Calculated properties

When the tetragonal PtTa₈(100) surface (#139) (9.6 Å film) is calculated with HSE (remark: doubtful: it includes the strain energy of another functional's geometry), the surface energy σ is 3.4 J m⁻².
We ran r²SCAN on the monoclinic C₂Nb₂Ti(110) surface (#15) (13.3 Å film) and found that its surface energy σ is 3.2 J m⁻².